compound	symmetry	case	functional	remark	result
the reaction SiH2F* → SiHF* + H* on W(110)	-	-	optB88-vdW//rev-vdW-DF2	the same calculation in rev-vdW-DF2 missed its lab check	forward activation barrier from the adsorbed reactant 0.05 eV
wurtzite Al₀.₇₅Sc₀.₂₅N co-doped with Ca (2.08% of cation sites) and Si (2.08% of cation sites)	-	stress-free, Al₃₄Sc₁₂SiCaN₄₈ SQS supercell, one configuration	r2SCAN+rVV10	not checked against measurements	a lattice parameter 3.226 Å; c 5.021 Å
β-Si3N4(0001) with 6.0 NH2 and 6.0 NH per nm²	-	C atom (in C10H24N3W; bonded to 3 H and C; one of 6 alike) of the adsorbed product of the step N-H* + W(NtBu)2(NMe2)2 → N-W(NtBu)2(NMe2)* + HNMe2, coverage 0.67 per nm²	HSE06 ΔSCF on r2SCAN+rVV10 geometries	its lab check passed, but had no case like this; the product may have lower forms	binding energy Eb of the carbon 1s level with respect to the vacuum level of the surface without adsorbates (calibrated to one measured line) 289.06 eV
Mo(110) with 5.4 Cl per nm² on its terrace	-	etch step *MoCl2 + *Cl → MoCl3(g) (the Mo is an adatom, and takes Cl from the terrace), 1.12 nm² cell	r2SCAN+rVV10	not checked against measurements; the open-shell product is less sure	ΔEr for forming the separated products 5.10 eV; product desorption energy from the most stable adsorption geometry found 4.68 eV
Ni₂Si	Pnma	Ni monovacancy (V_Ni)	DFT (r2SCAN)	this method missed its lab check on diffusion in compounds	effective E_f of the defect in stoichiometric material at 300 °C 0.87 eV
gas-phase dissociative electron attachment e⁻ + GaMe2F → GaMe2⁻ + F	-	-	ωB97M-V//ωB97X-D3(BJ)	not checked against measurements	thermochemical threshold Eth(0 K) 4.83 eV
adsorbed CH₃CHC on Ir(111)	-	-	RPBE//rev-vdW-DF2	the same calculation in rev-vdW-DF2 missed its lab check	ΔEf [CH₄(g)/H₂(g) reference] 2.80 eV
interstitial F in amorphous In-Ga-Zn oxide (In:Ga:Zn = 1:2:1)	-	at a site where it rests at charge -1 as a fluoride ion, with F bonded to Ga at 1.90 Å, Ga at 2.10 Å, Fermi level at the conduction band minimum, against ½F2	DFT (r2SCAN)	a learned potential made the glass; not checked against measurements; one site in one model; includes a lasting rearrangement of the glass	energy of formation for charge state -1 -3.41 eV
second transition state in the aqueous cleavage of the B-O bond of [B(OH)3-OSiH3]⁻ (a cluster model of borosilicate glass) by F⁻	-	3 further explicit waters, etchant at 1 mol/L, dissociative path; at this point: B-F forms	B3LYP-D4/C-PCM	continuum solvation is poor at so high a charge	length of the B–O bond to the leaving group 3.525 Å; magnitude of the imaginary vibrational frequency 250 cm-1; forming B–F bond distance 1.969 Å; angle between the incoming and leaving groups at the reaction center 81 °
clean Ru(0001) surface	-	C atom (in C4H10NSi; bonded to 2 H, N and C; one of 2 alike) of reacted SiH3(NEt2) (split into C4H10NSi (on Ru) and 3 × H (on Ru)), surface coverage 0.99 nm⁻²	PBEsol ΔSCF on r2SCAN+rVV10 geometries	its lab check passed, but had no case like this; other products may be lower	C 1s core-level binding energy (CLBE, Fermi-level reference, aligned to one measured peak) 285.32 eV
bare cubic TaN(100), distorted	-	surface Ta atom (bonded to 5 N, and to Cl of the adsorbate; 0.5 Å below the adsorbate-free surface's top heavy atom) beside reacted SiMe3Cl (split into C3H9Si (on Ta) and Cl (on Ta)), coverage 0.65 per nm²	RPBE ΔSCF on r2SCAN+rVV10 geometries	its lab check passed, but had no case like this; the thin slab distorts; the surface is metastable, as it has a lower form; the slab is probably too thin, so it may be 0.4 eV off; its calibration, in a metal, may not carry over; other products may be lower	Ta 4f7/2 core-level binding energy (CLBE, Fermi-level reference, aligned to one measured peak) 23.89 eV
atomic Mo adsorbed on Mo/N-terminated β-Mo2N(001)	-	-	RPBE//rev-vdW-DF2	the same calculation in rev-vdW-DF2 missed its lab check	ΔEf (reference: Mo(s)) 2.14 eV
(0001) facet of a graphite crystal	-	one impact of a neutral 42 eV Ar atom, incident along the normal, on a line that passes 0.08 Å from C at the top and 1.36 Å from C at the top, slab at 0 K	r2SCAN molecular dynamics	not checked against measurements; one trajectory, not a mean	kinetic energy retained by the reflected argon 6.57 eV; Ar energy retention on reflection 15.7 %; θ_out of reflected Ar w.r.t. the surface normal 3 °; total scattering angle of reflected Ar with respect to the incident beam direction 177 °
amorphous In-Ga-Zn oxide (In:Ga:Zn = 5:1:3)	-	O atom (bonded to 2 In and 1 Ga; 3.94 Å from the defect) at interstitial H (charge -1; as H on metal; nearest metals Zn at 1.7 Å, Ga at 1.7 Å, Zn at 2.8 Å, Zn at 2.9 Å and Ga at 3.1 Å)	DFT (r2SCAN)	not checked against measurements; a learned potential made the glass; usually not the lowest form at this charge; includes a lasting rearrangement of the glass; without the cell's charged background, about 0.2 eV higher per unit of positive charge; with the core hole its sign may differ	initial-state chemical shift of the O 1s binding energy from its mean in the defect-free film 0.07 eV; O 1s binding energy shift in the initial-state approximation, relative to the same atom without the defect -0.09 eV
gas-phase ion-pair formation e⁻ + AlCl3(NHMe2) → AlCl3⁻ + HNMe2⁺ + e⁻	-	-	B2GP-PLYP-D3(BJ)//ωB97X-D3(BJ)	not checked against measurements	thermochemical threshold Eth(0 K) 8.75 eV
wurtzite GaN	P63mc	P on N's site next to interstitial N, in its lowest form at each charge	hybrid DFT (HSE06)	not checked against measurements	defect level E(0/-1) − Ev, hydrostatic strain with ΔV/V₀ = -1.5% 2.866 eV; defect level E(0/-1) − Ev, hydrostatic strain with ΔV/V₀ = +1.5% 2.829 eV; thermodynamic transition level ε(0/-1) relative to the valence band maximum under -2% biaxial strain in the (001) plane 2.825 eV; thermodynamic transition level ε(0/-1) relative to the valence band maximum under +2% biaxial strain in the (001) plane 2.668 eV; ε(0/-1) − E_VBM for the lowest-energy orientation under [100] uniaxial stress at -1% strain 2.829 eV; ε(0/-1) − E_VBM for the lowest-energy orientation under [100] uniaxial stress at +1% strain 2.820 eV
the gas-phase dissociative ionization e⁻ + InH(OiPr) → InH⁺ + OiPr + 2 e⁻	-	-	PBE0-D3(BJ)//ωB97X-D3(BJ)	not checked against measurements	thermochemical threshold Eth(0 K) 9.77 eV
free-standing (001) slab of polar orthorhombic (Pca21) Hf₀.₅Zr₀.₅O₂ with 8 cation layers	-	polar axis: c, ordering: alternate Hf/Zr planes, positive face: F⁻ added, negative face: O → F, count on each face: 1 per 26 Å² cell	r2SCAN+rVV10	not checked against measurements	layer-averaged bond length for cation layer 1 (layer 1 at the positive polar face) 2.059 Å; layer-averaged bond length for cation layer 2 (layer 1 at the positive polar face) 2.146 Å; layer-averaged bond length for cation layer 3 (layer 1 at the positive polar face) 2.141 Å; layer-averaged bond length for cation layer 4 (layer 1 at the positive polar face) 2.141 Å; layer-averaged bond length for cation layer 5 (layer 1 at the positive polar face) 2.140 Å; layer-averaged bond length for cation layer 6 (layer 1 at the positive polar face) 2.141 Å
gas-phase reaction MoOF4 + SiCl(OSiH3)3 → MoOClF3 + SiF(OSiH3)3	-	second reactant: a molecular model of a chloride; surface modeled: silica	transition-state theory with Eckart tunneling on PW6B95-D3(BJ)//ωB97X-D3(BJ)	not checked against measurements	log₁₀[k∞(100 °C)/(cm³ molec⁻¹ s⁻¹)] -24.3; log₁₀[k∞(200 °C)/(cm³ molec⁻¹ s⁻¹)] -22.6; log₁₀[k∞(300 °C)/(cm³ molec⁻¹ s⁻¹)] -21.5; log₁₀[k∞(400 °C)/(cm³ molec⁻¹ s⁻¹)] -20.6
reaction Al(N(CH3)2)2(Cp)* → Al(N(CH3)2)2* + (Cp)* on Al-terminated Al3Ti(110)	-	-	rev-vdW-DF2	this method missed its lab check; the barrier may be too low, as DFT didn't follow the whole path	forward activation barrier from the adsorbed reactant 0.50 eV; apparent activation barrier, referenced to the gas-phase reactant -2.23 eV
a-InGaZnO (In:Ga:Zn = 4:2:3)	-	Zn atom (bonded to 4 O; to 5 O without the defect; 2.35 Å from the defect) at an O vacancy holding one H (charge +1; as H on metal; the missing O was bonded to 1 In, 1 Ga and 1 Zn; nearest metals Ga at 1.9 Å, Zn at 2.3 Å, In at 2.6 Å, Zn at 3.0 Å and In at 3.5 Å)	HSE06 on r2SCAN geometries	such values missed their lab check; a learned potential made the glass	nuclear quadrupole coupling constant C_Q of ⁶⁷Zn 49.5 MHz
gaseous Si2H6	-	10 Pa in N₂ carrier gas at 100 Pa	unimolecular rate theory on PBE0-D3(BJ)	the same calculation in ωB97M-V missed its lab check on main-group rates	upper bound on the total one-step unimolecular decomposition rate constant, as log10(k/s⁻¹), at 100 °C -16.7; upper bound on the total one-step unimolecular decomposition rate constant, as log10(k/s⁻¹), at 200 °C -9.8; upper bound on the total one-step unimolecular decomposition rate constant, as log10(k/s⁻¹), at 300 °C -5.4; upper bound on the total one-step unimolecular decomposition rate constant, as log10(k/s⁻¹), at 400 °C -2.5; temperature where the upper bound to the summed rate of one-step unimolecular decomposition pathways equals 0.01 s⁻¹ 420 °C
Mo-doped polar orthorhombic (Pca2_1) ZrO₂ with Mo on 6.25% of the cation sites and compensating vacancies on 3.12% of the cation sites	-	fully relaxed, one Zr₂₉Mo₂O₆₄ special quasirandom structure (SQS), single-domain, x_1 along the long axis and x_3 along P, with P referenced to fluorite	r2SCAN+rVV10	-	clamped-ion piezoelectric coefficient e33 0.60 C m⁻²; relaxed-ion minus clamped-ion piezoelectric constant e33 -2.61 C m⁻²; C33 at fixed internal atomic coordinates 414 GPa
gas-phase reaction AlH3(SMe2) → AlH3 + Me2S	-	-	r2SCAN-D4//PBE0-D3(BJ)	this method missed its lab check	bond dissociation enthalpy at 298 K 98.0 kJ/mol
α-cristobalite SiO₂(101) with 4.9 Q³ silanols/nm²	-	surface O atom (bonded to H and Si, and to Hf of the adsorbate; 0.1 Å below the adsorbate-free surface's top heavy atom) beside the adsorbed product of the step O-Hf(NEtMe)3* + H → O-Hf(NEtMe)2* + HNEtMe (earlier: Hf(NEtMe)4 binds at O-H and loses NEtMe as HNEtMe), surface coverage 0.61 nm⁻²	r2SCAN ΔSCF on r2SCAN+rVV10 geometries	its lab check passed, but had no case like this; the product may have lower forms; less sure, as electrons probably drifted into a level that the hole pulls down	binding energy Eb of the oxygen 1s level with respect to the vacuum level of the surface without adsorbates (calibrated to one measured line) 539.04 eV; oxygen 1s core-electron binding energy shift (ΔCEBE) from the same level in the substrate 1.07 eV; final-state relaxation term in BE(O 1s) − BE(substrate O 1s) -0.10 eV
first transition state in the aqueous cleavage of the Ga-O bond of Ga(OH)2(H2O)-OIn(OH)2(H2O) (a cluster model of an oxide of In, Ga, Zn or Sn, such as IGZO or ITO) by oxalic acid	-	3 further explicit waters, etchant at 1 mol/L, a path on which the metal first binds the new group; at this point: Ga-O forms	ωB97M-V/SMD//B3LYP-D4	-	Ga-O Wiberg bond order (bond to the leaving group) 0.47; charge of the central Ga in Knizia's intrinsic atomic orbital scheme 1.35 e; leaving-oxygen IAO charge -0.81 e; Ga-O WBO (bond being formed) 0.17
a-Ga-Zn-O (cation ratio Ga:Zn = 1:2)	-	O atom (bonded to 1 Ga and 3 Zn at 1.88 to 2.18 Å), quenched sample no. 1, free of defects	LAK on r2SCAN geometries	such values missed their lab check; a learned potential made the glass	C_Q (e²qQ/h) of ¹⁷O -2.16 MHz
Zn at the Σ5 (001) twist grain boundary in fcc Rh	-	Γ = 1/0.72 atoms/nm²	DFT (r2SCAN)	this method missed its lab check	ΔE_seg for the most stable segregation site, bulk Rh substitutional reference (negative = attractive) -0.21 eV
initially bare amorphous Al2O3, after adsorbing 7.2 HF per nm²	-	removal of one surface atom as H2O(g), 1.11 nm² cell	RPBE//r2SCAN+rVV10	not checked against measurements; a rebuilt layer, which a real surface needn't reach; an upper bound; one patch of a glass that a learned potential made	E_removal (easiest site found, any ligands from the surface) 0.84 eV
missing N atom near the interface of a SiO₂ film on GaN(11̄00)	-	1.8 Å deep in GaN, measured from interface 2, 4-fold coordinated by Ga	hybrid DFT (HSE06)	one site in one model; the defect moves or rebonds away from this site	total spin magnetization in charge state +1 0.00 Bohr magnetons; shortest Ga···Ga separation across the vacancy, charge state +1 3.10 Å
WSi₂	-	(3 3 2̄) face, C11b structure, unreconstructed, vicinal to (110), lowest-energy edge termination in PBEsol at midway chemical potentials, whose least coordinated atom is Si with 5 neighbours, with 1 more Si atom per period than the crystal and its terraces would have	r2SCAN+rVV10 on rescaled PBEsol geometries	not checked against measurements	surface energy per unit area (chemical potentials midway between the pure elements' limits) 2.7 J/m^2
CH3COCHCOCH3 adsorbate layer on the nickel (111) surface	-	0.85 nm² cell, acac: acetylacetonate	optB88-vdW//rev-vdW-DF2	not checked against measurements	ΔEf per adsorbate at θ = 1.2 nm⁻² (ref. CH₄(g), H₂O(g), H₂(g)) 4.12 eV; ΔEf per adsorbate at θ = 2.4 nm⁻² (ref. CH₄(g), H₂O(g), H₂(g)) 4.18 eV; ΔEf per adsorbate at θ = 3.5 nm⁻² (ref. CH₄(g), H₂O(g), H₂(g)) 4.52 eV; ΔEf per adsorbate at θ = 4.7 nm⁻² (ref. CH₄(g), H₂O(g), H₂(g)) 4.94 eV